Within ωB97X-D3(BJ), the reactant complex of the gas-phase reaction H2O + Si(O)(OSiH3)2 → Si(OH)2(OSiH3)2 (singlet; second reactant: a molecular model of a silanone, which is an Si=O; surface modeled: silica) is found to have a H-O distance (bond that the reaction breaks) of 0.98 Å, a H-O Mayer bond order (bond that the reaction breaks) of 0.91, a H-O distance (bond that the reaction forms) of 2.35 Å, a H-O Mayer bond order (bond that the reaction forms) of 0.03, a Si-O distance (bond that the reaction forms) of 1.93 Å and a Si-O Mayer bond order (bond that the reaction forms) of 0.60.

Within ωB97X-D3(BJ), the transition state of the gas-phase reaction RuO4 + Si(OH)2(OSiH3)2 → RuO3(OSi(OH)(OSiH3)2)(OH) (singlet path; second reactant: a molecular model of a geminal silanol; surface modeled: silica) is found to have a H-O distance (breaking bond) of 1.33 Å, a H-O Mayer bond order (breaking bond) of 0.29, a Ru-O distance (forming bond) of 2.21 Å, a Ru-O Mayer bond order (forming bond) of 0.50, a H-O distance (forming bond) of 1.11 Å and a H-O Mayer bond order (forming bond) of 0.63.

the transition state of the gas-phase reaction MoOCl4 + Si(OH)(OSiH3)3 → Mo(OSi(OSiH3)3)(OH)Cl4 (singlet path; second reactant: a molecular model of a lone silanol; surface modeled: silica) was studied in ωB97X-V, where its H-O distance (breaking bond) equals 1.35 Å, its H-O Mayer bond order (breaking bond) equals 0.27, its Mo-O distance (forming bond) equals 2.07 Å, its Mo-O Mayer bond order (forming bond) equals 0.60, its H-O distance (forming bond) equals 1.12 Å and its H-O Mayer bond order (forming bond) equals 0.61.

Within ωB97X-D3(BJ), the product complex of the gas-phase protolysis Cu(acac)2 + HI → Cu(acac)I + Hacac (doublet; Hacac: acetylacetone (enol), acac: acetylacetonate) is found to have a H-O distance (bond that the reaction forms) of 0.99 Å and a H-O Mayer bond order (bond that the reaction forms) of 0.90.

Within ωB97X-D3(BJ), the activated complex of the gas-phase reaction between Si(CH3)3(OCH3) and Si(OH)2(OSiH3)2 yielding Si(CH3)3(OSi(OH)(OSiH3)2) and CH3OH (singlet path; second reactant: a molecular model of a geminal silanol; surface modeled: silica) is found to have a H-O distance (forming bond) of 1.03 Å and a H-O Mayer bond order (forming bond) of 0.74.

the gas-phase reaction CH3C(O)OH + Si(OCH3)(OSiH3)3 → CH3OH + Si(OSiH3)3(OC(O)(CH3)) (second reactant: a molecular model of a methoxy group; surface modeled: silica) was studied in ωB97X-D3(BJ), where its H-O distance (new bond in the first product) equals 0.96 Å, its H-O Mayer bond order (new bond in the first product) equals 0.98, its Si-O distance (new bond in the second product) equals 1.68 Å, its Si-O Mayer bond order (new bond in the second product) equals 1.11 and its Hirshfeld charge on the Si at the reaction site in the second product equals 0.62 e.

the transition state of the gas-phase silylation Rh(acac)(cod) + SiH4 → Rh(SiH3)(cod) + Hacac (singlet path, step 1 of 2; Hacac: acetylacetone (enol), acac: acetylacetonate, cod: 1,5-cyclooctadiene) was studied in ωB97X-D3(BJ), where its H-O distance (bond that the reaction forms) equals 2.60 Å and its H-O Mayer bond order (bond that the reaction forms) equals 0.00.

Within ωB97X-D3(BJ), the gas-phase reaction Mo(cyclo[CH2CHCHCHCHCHCH])(CO)2 + Si(OH)2(OSiH3)2 → MoH(cyclo[CH2CHCHCHCHCHCH])(OSi(OH)(OSiH3)2)(CO)2 (second reactant: a molecular model of a geminal silanol; surface modeled: silica) is found to have a H-O distance (broken bond, in the product) of 3.52 Å, a H-O Mayer bond order (broken bond, in the product) of 0.00, a Mo-H distance (new bond in the product) of 1.68 Å, a Mo-H Mayer bond order (new bond in the product) of 0.80, a Mo-O distance (new bond in the product) of 2.09 Å and a Mo-O Mayer bond order (new bond in the product) of 0.61.